antiferrodistortive strontium titanium trioxide, Ag atom occupying a Ti lattice site, charge +1, atom: O with 1 Ag at 1.98 Å, 1 Ti at 2.01 Å and 4 Sr at 2.61 to 2.94 Å, 2.0 Å from the defect | HSE06 ΔSCF on r²SCAN geometries (remark: such values missed their lab check; metastable, as the same atoms form a lower defect; less sure, as charge may have moved towards the hole) | O 1s BE shift referenced to the same crystallographic site in the pristine host 0.25 eV | O 1s BE shift referenced to the mean over O sites in the pristine host 0.25 eV
dipalladium silicide (P-62m), diffusion of interstitial Cl, kick-out of Pd by Cl, fastest direction, nearly isotropic, 1 bar each of HCl and H2, dilute limit, no compound formation | r²SCAN + harmonic transition-state theory (remark: not checked against measurements; the whole cell distorts at a saddle, so it may depend much on the cell's size; the small cell strains the saddle, raising its energy; the barrier within one plane is at rougher settings; one hop wasn't confirmed by a DFT saddle, so a barrier may be higher; a lower path may have been missed) | log10 permeability in atoms/(m·s) at 100 °C -53.6 | log10 permeability in atoms/(m·s) at 400 °C -22.1 | log10 permeability in atoms/(m·s) at 800 °C -7.1
aqueous reaction of H2SO4 with Ti(OH)3-NHTi(OH)3 (a model cluster for the oxidised surface of titanium nitride) that breaks the Ti–N bond, 3 extra explicit H2O, [preassociated etchant] = 1 M, via initial coordination of the entering group to the metal | PBE0-D3(BJ)/SMD//B3LYP-D4 (remark: this method missed its lab check; the change with temperature is unreliable; the metal has fewer neighbors than in many solids, so may react far more easily than its film; the metal may hold too few waters; ωB97M-V's barriers on metals are below measured ones; forms with a further bridge, which can be much lower, were left out) | common logarithm of the transition-state theory (TST) rate per bond per second with 1 molar pre-associated etchant at 80 °C 8.0 | common logarithm of the transition-state theory (TST) rate per bond per second with 1 molar pre-associated etchant at 160 °C 9.2
a 2-atom Ta cluster on Rh(111), lowest form found, unreacted with the surface | PBEsol (remark: the same calculation in r2SCAN+rVV10 missed its lab check) | energy gain per atom on clustering of isolated adatoms (positive if clustering is favourable) -0.21 eV | E_(N−1) + E1 − EN (adsorbed clusters and isolated adatom) -0.43 eV | E_f/atom, referenced to the bulk metal 0.44 eV | energy released per atom on forming the adsorbed cluster from free gas-phase atoms (positive if exothermic) 8.49 eV
a-Si2N2O slab carrying 1.7 NH2, 3.4 OH and 3.4 NH per nm² of surface, etch step (*NH)2(*O)SiF + HF(g) + NH3(g) → (*NH)(*O)SiF2 + *NH2 + NH3(g) (HF breaking the Si-N back bond, with NH3 as the proton's relay), initial-state bond distances at the Si site: 1.59 Å to F, 1.64 Å to O, 1.69 and 1.71 Å to N, with the 1.71 Å bond breaking, surface cell of 1.18 nm² | rev-vdW-DF2//r²SCAN+rVV10 (remark: r2SCAN+rVV10 missed its lab check on barriers; a higher saddle may lie on the way; a proton is already shared or passed in the adsorbed state; its edge-sharing tetrahedra may be unusually reactive; one patch of a glass that a learned potential made; one site of one small amorphous model; the surface is metastable, as it has a lower form) | activation energy from the adsorbed state 0.69 eV
silicon-rich a-SiN:H ([H] = 13 at.%, cell composition Si52N56H16), one NH3 molecule, most favorable site in one cell, center to nearest glass atom 1.93 Å before insertion, shortest contact after insertion 1.88 Å for N–H | rev-vdW-DF2 on r²SCAN+rVV10 geometries (remark: not checked against measurements; the glass is a bond-switching model; for the intact gas, which may also react with the glass) | ΔE_sol (free gas → dissolved state, negative if exothermic) -0.56 eV
amorphous In-Zn-O with In:Zn = 2:1, O atom (bonded to 2 In and 2 Zn; 2.81 Å from the defect) at interstitial H (charge -1; as H on metal; nearest metals In at 1.8 Å, In at 1.8 Å, In at 3.2 Å, In at 3.5 Å and In at 3.6 Å) | r2SCAN (remark: not checked against measurements; a learned potential made the glass; usually not the lowest form at this charge; includes a lasting rearrangement of the glass; without the cell's charged background, about 0.2 eV higher per unit of positive charge; with the core hole its sign may differ) | initial-state O 1s core-level shift (CLS) from the mean O binding energy in the defect-free film 0.27 eV | initial-state chemical shift of the O 1s XPS binding energy from the same atom's defect-free value -0.08 eV
carbon (Fd-3m), substitutional S impurity next to a C self-interstitial, charge +1, spin 1/2, about C1 symmetry, nucleus: C with 4 C at 1.50 to 1.56 Å, 2.19 Å from the atom with the most spin | DD-PBE0 on HSE06 geometries | ¹³C Fermi contact term a 45.0 MHz | axial component b of the carbon-13 hyperfine tensor (A∥ = a + 2b) 3.85 MHz | local spin population from Voronoi analysis 0.034 electrons